InGaZnO₄ (amorphous, low density, 5.53 g/cm³), Zn atom (neighbours O at 1.97, 2.00, 2.02, 2.08 and 2.27 Å; nearest metal Ga at 2.77 Å; 2.77 Å from the defect) at interstitial H (charge 0; as H on metal; nearest metals Zn at 1.8 Å, Zn at 1.8 Å, Zn at 2.8 Å, Ga at 3.1 Å and Ga at 3.1 Å); LAK on r²SCAN geometries (remark: a learned potential made the glass; the structure isn't a minimum in HSE06; the isotropic part lacks core polarization; this form is never the stable one in HSE06); isotropic ⁶⁷Zn hyperfine coupling: -9.6 MHz; principal ⁶⁷Zn hyperfine value (smallest in size): -8.6 MHz; principal ⁶⁷Zn hyperfine value (middle in size): -9.6 MHz; principal ⁶⁷Zn hyperfine value (largest in size): -10.4 MHz